First-principles data

Compound & Space group & Case & Theory & Remark & Axial ⁹¹Zr hyperfine coupling b (A∥ = a + 2b) [MHz] \\
\hline
monoclinic O$_2$Zr & P2$_1$/c, no. 14 & complex formed by substitutional C on the O site and substitutional Y on the Zr site, charge 0, spin 1/2, on the O site with 3 Zr at a mean 2.09 Å, about C1 symmetry, nucleus: Zr with 7 O at 2.04 to 2.28 Å, 3.17 Å from the atom with the most spin & HSE06 hybrid DFT & the isotropic part lacks core polarization & -2.00 \\
ordered Hf$_{0.5}$Zr$_{0.5}$O$_2$ & Pc, no. 7 & complex formed by substitutional C on the O site and substitutional Si on the Hf site, polar orthorhombic phase, Hf and Zr in alternate (001) planes, charge -1, spin 1/2, on the O site with 2 Hf and 2 Zr at a mean 2.19 Å, about C1 symmetry, nucleus: Zr with 6 O at 2.04 to 2.28 Å and 1 C at 2.33 Å, 2.33 Å from the atom with the most spin & r2SCAN on HSE06 geometries & this charge is never the stable one; the isotropic part lacks core polarization; in a test radical the isotropic part was over 25% off the all-electron value & -6.89 \\